Within BEEF-vdW, a (001) film of Hf2IrPd (about 9 Å thick (on the ordered crystal's own axes), with Rh for the outermost Ir) is found to have a calculated band gap of 0.00 eV.

CaMgGa3 in No. 119 was studied in DFT-PBEsol, where its lowest optical phonon at the zone centre (negative if imaginary) equals 89.20 cm⁻¹.

Within DFT-PBEsol, the (111) surface of Mg2Si in Fm-3m (7.3 Å film) is found to have a surface energy of 0.68 J/m2.

Within DFT-HSE06, a (11-20)-oriented film of InGa4Bi (ca. 7 Å thick, outermost gallium exchanged for germanium) is found to have a calculated band gap of 0.00 eV.

Within DFT (LDA), the (11-20) face of NaLiBe2As2 in No. 164 (7.6-Å-thick slab) (remark: doubtful: it includes the strain energy of another functional's geometry) is found to have a surface energy of 0.74 J/m2.

The point defect V_Mn⁰ in MnCo2Sn in No. 123 (32-atom supercell) was studied in DFT-r2SCAN, where its density of states within about 0.4 eV of the Fermi level equals 0.770 states/eV per atom, its spin polarisation near the Fermi level equals -30.09 % and its largest spin moment on one atom equals 3.583 μB.

Within DFT-HSE06, the (100) face of Ag2ZnSiO4 in No. 82 (7.4-Å-thick slab) is found to have an electron affinity of 5.04 eV.

Within TPSS, Ta4Re3Ir in No. 47 is found to have a density of states within about 0.4 eV of the Fermi level of 0.617 states/eV per atom.

Within DFT-PBEsol, the point defect V_O⁰ (next to 1 Ti) in BaTiO3 in No. 6 (30-atom cell, μ_i = μ_i(pure element)) (remark: doubtful: the cell, or its vacuum, may be too small for this result) is found to have a formation energy of 5.21 eV.

Within DFT-r2SCAN, the (110) surface of NpSb2 in Cmce (8.6 Å film) is found to have a density of states within about 0.4 eV of the Fermi level of 0.625 states/eV per atom, a spin polarisation near the Fermi level of 39.51 % and a largest spin moment on one atom of 3.985 μB.

The (11-20) face of La2AuZnSi2 in No. 187 (10.6-Å-thick slab) was studied in DFT-HSE06, where its calculated band gap equals 0.00 eV.

InBi in No. 187 was studied in optPBE-vdW, where its density of states within about 0.2 eV of the Fermi level equals 0.527 states/eV per atom and its mean Fermi velocity equals 10.23 10⁵ m/s.

Within DFT-HSE06, RbICl in No. 2 is found to have a calculated widest gap near the Fermi level of 3.004 eV and a calculated gap between filled and empty levels of 3.004 eV.

Within r2SCAN-L, a neutral Ta vacancy in HfTaAl4 in F-43m (24-atom cell) is found to have a density of states within about 0.4 eV of the Fermi level of 0.512 states/eV per atom.

Within DFT-HSE06, Ag2AlBS4 in No. 5 is found to have a hole mass (harmonic mean over directions) of 0.862 m_e.

The (001) face of ScTi3 in No. 59 (5.2-Å-thick slab) was studied in DFT-PBEsol, where its work function equals 3.35 eV.